{"formula": "CdHg2SeTe2", "sg": "Cmc2_1, No. 36", "xc": "GGA-PBEsol", "mean atomic volume [Å³/atom]": 32.3}
{"formula": "CeCoGe3", "sg": "I4mm, No. 107", "case": "substitutional zirconium impurity at the cerium site (Zr_{Ce}), 1 of 5 replaced", "xc": "GGA-PBEsol", "energy of substitution [eV]": 1.56}
{"formula": "V7Ge", "sg": "Pm-3, No. 200", "xc": "vdW-DF2", "DOS within ~0.4 eV of EF [states/eV per atom]": 1.060}
{"formula": "GaAl2As3(100) surface", "sg": "Pmn2_1, No. 31", "case": "6.0 Å thin film", "xc": "HISS", "calculated Eg^dir [eV]": 1.522}